Simulation summary

hybrid DFT (HSE06) run on VMoP2 (P-3m1, No. 164) finished: calculated band gap = 0.00 eV
WC run on Ag8Al (I4/mmm, No. 139) finished: calculated band gap = 0.00 eV
DD-RSH-CAM run on ordered PbS0.5Te0.5 (I-42d, No. 122) finished: calculated band gap = 1.16 eV
HSE12 run on Li2MgI4 (Cmmm, No. 65) finished: calculated band gap = 4.70 eV
HSEsol run on CO2-I finished: calculated band gap = 8.50 eV
DFT-LDA run on B5AlN4P2 (R3, No. 146) finished: calculated band gap = 2.21 eV
PBEsol+D3(BJ) run on ordered CdSi0.5Ge0.5P1.5As0.5 (P1, No. 1) finished: calculated band gap = 1.11 eV
HLE17 run on ordered BeSn0.5Ge0.5P0.5As1.5 (P1, No. 1), at 1.5 GPa finished: calculated band gap = 1.21 eV
hybrid DFT (HSE06) run on Sr3Pb3N2Bi2 (P-3m1, No. 164) (remark: doubtful: the gap is so narrow that the bands may be crossed or inverted) finished: calculated band gap = 0.10 eV
hybrid DFT (HSE06) run on MgScZn (P4/nmm, No. 129) finished: calculated band gap = 0.00 eV
DFT (PBEsol) run on ordered Cd0.4Zn0.6S0.4Se0.6 (Imm2, No. 44) finished: calculated band gap = 0.92 eV
HSEsol run on cubic GeTe (Fm-3m, No. 225), at 2 GPa (remark: doubtful: the result may have an error that comes from the set-up or the analysis) finished: calculated band gap = 0.31 eV [observed: GeTe (amorphous) at ambient pressure: optical gap 0.7 eV (298 K, Tauc extrapolation, optical absorption)]
HSE06+D3 run on CClF3 (Cmc21, No. 36), at 1 GPa finished: calculated band gap = 8.76 eV
hybrid DFT (HSE06) run on BaAg2Si (P63/mmc, No. 194) finished: calculated band gap = 0.00 eV
HISS run on Pt5GeP (P4/mmm, No. 123), fixed Pt5SnP cell finished: calculated band gap = 0.00 eV
CAM-B3LYP run on CaMgPb2P4 (I-42m, No. 121) finished: calculated band gap = 2.65 eV